DFT results

Task: estimate the MACE-MPA-0 (machine-learned potential) result for the (110) surface of FeCr2Se4 (space group C2/m) (10.2 Å film).
Answer: surface energy 0.5 J/m2

Task: estimate the WC result for the (110) face of Sc$_2$FeAg (space group P4/mmm, #123) (6.6 Å film) (remark: doubtful: it includes the strain energy of another functional's geometry).
Answer: surface energy 1.8 J/m2

Q: What does r²SCAN give for the (001) face of WPd$_{12}$ (space group Im$\bar{3}$, #204) (7.3 Å film)?
A: The surface energy is 1.8 J/m2.

Task: estimate the LDA result for the (110) face of BaCuSn (space group C2/m, #12) (8.3 Å film).
Answer: surface energy 1.1 J/m2